Computed values

Crystal	Space group	Case	Functional	Result
monoclinic Al7BN8	Cm	silver atom occupying a boron lattice site, ordered alloy	DD-RSH-CAM	shortest Ag–N bond length, q = +1 2.16 Å; off-centre displacement of the Ag atom at charge +1 0.10 Å; shortest Ag–N bond length, q = 0 2.17 Å; off-centre displacement of the Ag atom at charge 0 0.20 Å; shortest Ag–N bond length, q = -1 2.18 Å; off-centre displacement of the Ag atom at charge -1 0.13 Å
w-indium(III) nitride	-	silver interstitial defect	HSE	shortest Ag–N bond length, q = +1 2.28 Å
monoclinic GaAl7N8	Cm	silver atom occupying a gallium lattice site, ordered alloy	r²SCAN	shortest Ag–N bond length, q = -1 2.13 Å; off-centre displacement of the Ag atom at charge -1 0.02 Å; shortest Ag–N bond length, q = -2 2.22 Å; off-centre displacement of the Ag atom at charge -2 0.12 Å